First-principles data

compound & case & method & remark & reaction energy for infinitely separated reactants and products [eV] \\
\hline
dangling bond on a silicon atom with two Si and one O nearest neighbors, in the vicinity of the HfSiO$_{4}$/Si(001) interface & 0.6 Å into the Si from interface 2, the lower (001) face of Si against HfSiO4, total charge 0, reaction: Si• + HCl → Si-Cl + H & r²SCAN & one path at one site in one model; an end point may not be fully relaxed; not checked against measurements & 0.86 \\